{"compound": "Mg5Ga", "space_group": "Cmmm", "method": "r²SCAN", "shear modulus [GPa]": 23.5, "Young's modulus [GPa]": 59.8, "Poisson ratio": 0.27, "density [g/cm³]": 2.53, "hydrostatic bulk modulus [GPa]": 43.8, "universal anisotropy index": 0.33}